Crystal & Case & Theory & Remark & Result \\
\hline
chlorinated m-HfO2(-111), terminal Cl 2.3 nm⁻², bridging Cl 6.9 nm⁻² & etch step *HfCl2 + *O + HF(g) + HF(g) → *HfCl2-F + *O-H + HF(g) (HF splitting its H-F bond over HfCl2 and O, with a second HF as the proton's relay), at a site where one Hf atom starts bonded to O at 1.98, O at 2.03, O at 2.06, O at 2.17, O at 2.31, Cl at 2.42, Cl at 2.73 Å, 1.31 nm² cell & transition-state theory on RPBE//r²SCAN+rVV10 & not checked against measurements; a higher saddle may lie on the way; includes the strain of a crowded layer & lg(k/s⁻¹) at 25 °C, reactant already adsorbed -24.1 \\
hydroxylated α-cristobalite SiO2(101) with 4.9 single silanols per nm² & reaction O-SiMe2(NMe2)* + H2O → O-SiMe(NMe2)(OH)* + CH4 (co-reactant's ligand exchange; following O-H* + SiMe2(NMe2)2 → O-SiMe2(NMe2)* + HNMe2; the grafted Si is bonded to one O of the surface), 1.63 nm² supercell & transition-state theory on ωB97M-V//r²SCAN+rVV10 with a CCSD(T) cluster correction & r2SCAN+rVV10 missed its lab check on barriers; a higher saddle may lie on the way & common logarithm of the rate constant in s⁻¹ for the adsorbed reactant to cross the barrier at 300 °C -9.2; common logarithm of the rate constant in s⁻¹ for the adsorbed reactant to cross the barrier at 400 °C -6.0 \\
H-passivated Si(001)-(2×1) with rebonded SB step edges & reaction H* + H* → H2(g) (recombinative desorption) at two neighbouring rebonded atoms at a step's foot (Ge-H and Ge-H), 4.73 nm² supercell & transition-state theory on rev-vdW-DF2//r²SCAN+rVV10 & r2SCAN+rVV10 missed its lab check on barriers & log10 of the rate constant in s⁻¹ at 400 °C 4.6; log10 of the rate constant in s⁻¹ at 600 °C 6.9; log10 of the rate constant in s⁻¹ at 800 °C 8.3; log10 of the rate constant in s⁻¹ at 1000 °C 9.3 \\
H-passivated Si(110) & reaction Si2H6(g) + H* → Si2H5* + H2(g) (exchange with a surface group; the molecule's Si atom gives one of its own H atoms to the leaving group, and takes the surface's) at a surface Si atom, 1.25 nm² supercell & transition-state theory on HSE06-D3(BJ)//r²SCAN+rVV10 & not checked against measurements & common logarithm of the rate constant in s⁻¹ for the adsorbed reactant to cross the barrier at 800 °C 3.6 \\
otherwise clean GaN(11-20) & reaction C2H5* + H* → C2H6(g) (recombinative desorption) at two bonded surface atoms (Ga-C2H5 and N-H), 1.14 nm² cell & transition-state theory on ωB97M-V//r²SCAN+rVV10 & r2SCAN+rVV10 missed its lab check on barriers & log10 of the rate constant in s⁻¹ at 700 °C 2.1; log10 of the rate constant in s⁻¹ at 900 °C 4.1; log10 of the rate constant in s⁻¹ at 1100 °C 5.4 \\
β-Si3N4(0001) with mixed NH2 (6.0 per nm²) and NH (6.0 per nm²) termination & reaction N-H* + Si2Cl6 → N-Si(SiCl3)Cl2* + HCl (first ligand exchange; SiCl3 = trichlorosilyl), 1.50 nm² supercell & transition-state theory on r²SCAN+rVV10 & this method missed its lab check on barriers & common logarithm of the rate constant in s⁻¹ for the adsorbed reactant to cross the barrier at 300 °C 8.6; common logarithm of the rate constant in s⁻¹ for the adsorbed reactant to cross the barrier at 400 °C 9.2 \\
Mo(110) with 3.6 F per nm² on its terrace & etch step *MoF4 + *F → MoF5(g) (the Mo is an adatom, and takes F from the terrace), 1.12 nm² cell & transition-state theory on RPBE//r²SCAN+rVV10 & not checked against measurements; a higher saddle may lie on the way; the products lie above the transition state & log10 of the rate constant for crossing the barrier (in s⁻¹) at 25 °C -0.3; log10 of the rate constant for crossing the barrier (in s⁻¹) at 250 °C 5.2; log10 of the rate constant for crossing the barrier (in s⁻¹) at 600 °C 8.1 \\
H-covered Ge(001)-2×1, strained by +1.5% in its plane & reaction H* + H* → H2(g) (recombinative desorption; both atoms leave one Ge atom) with both atoms from the first of two neighbouring top atoms that aren't dimerised (GeH-H and GeH-H), 2.64 nm² cell & transition-state theory on rev-vdW-DF2//r²SCAN+rVV10 & r2SCAN+rVV10 missed its lab check on barriers & log10 of the rate constant in s⁻¹ at 300 °C 1.1; log10 of the rate constant in s⁻¹ at 400 °C 2.9; log10 of the rate constant in s⁻¹ at 500 °C 4.3 \\
4H-SiC(11-20), otherwise H-terminated & reaction C2H5* → H* + C2H4(g) (β-hydride elimination; the group's β H atom goes to the Si atom that bore the alkyl) at two bonded surface atoms (Si-C2H5 and C-H), 1.07 nm² supercell & transition-state theory on r²SCAN+rVV10 & not checked against measurements & log10 of the rate constant in s⁻¹ at 1100 °C -2.7; log10 of the rate constant in s⁻¹ at 1350 °C -0.1; log10 of the rate constant in s⁻¹ at 1600 °C 1.8 \\
otherwise uncovered (110) surface of GaAs & reaction Ga(CH3)2* → GaCH3* + CH3* (decomposition of an adsorbed fragment; the group's CH3 moves to a surface Ga atom that is bonded to its site, and its Ga atom bonds to a surface As atom that is two bonds from its site) at two bonded surface atoms (Ga-CH3 and As-Ga(CH3)2), 1.35 nm² supercell & transition-state theory on HSE06-D3(BJ)//r²SCAN+rVV10 & r2SCAN+rVV10 missed its lab check on barriers; a lower path may exist & log10 of the rate constant in s⁻¹ at 400 °C 7.5; log10 of the rate constant in s⁻¹ at 550 °C 8.4; log10 of the rate constant in s⁻¹ at 700 °C 9.1 \\
amorphous Al2O3 with 7.2×10¹⁴ F atoms/cm² & ligand transfer F* + AlCl(CH3)2 → Cl* + AlF(CH3)2, which hands Cl to a top Al atom (originally bonded to 2 O and 2 F), 1.11 nm² supercell & transition-state theory on rev-vdW-DF2//r²SCAN+rVV10 & r2SCAN+rVV10 missed its lab check on barriers; a higher saddle may lie on the way; one patch of a glass that a learned potential made; the products lie above the transition state; the surface is metastable, as it has a lower form & lg(k/s⁻¹) at 150 °C, reactant already adsorbed 4.2; lg(k/s⁻¹) at 250 °C, reactant already adsorbed 5.8; lg(k/s⁻¹) at 350 °C, reactant already adsorbed 7.0 \\
clean strained-Si (001) surface (2×1, −3.0% in-plane strain) & reaction P (adatom) + Si (top layer) → P (top layer) + Si (adatom) (an adatom's exchange into the top layer), 2.22 nm² supercell & transition-state theory on HSE06-D3(BJ)//r²SCAN+rVV10 & not checked against measurements & log10 of the rate constant in s⁻¹ at 400 °C 5.3; log10 of the rate constant in s⁻¹ at 600 °C 7.1; log10 of the rate constant in s⁻¹ at 800 °C 8.2; log10 of the rate constant in s⁻¹ at 1000 °C 9.0 \\